{"formula": "AgCu4In", "sg": "F-43m", "case": "neutral Ag vacancy, 24-atom cell", "xc": "DFT (LDA)", "mean density of states in a window of roughly ±0.4 eV centred on EF [states/eV per atom]": 0.352}
{"formula": "Hf3N7NbZr3", "sg": "Cm, no. 8", "case": "substitutional O impurity at the N site (site 5 of 7), substituted fraction x = 1/21", "xc": "DFT-HSE06", "mean density of states in a window of roughly ±0.4 eV centred on EF [states/eV per atom]": 0.278}